Calculated properties

crystal  space group  theory  occupied C 2p band center relative to the Fermi level [eV]
chromium titanium aluminum carbide  #194  DFT (r2SCAN)  -4.03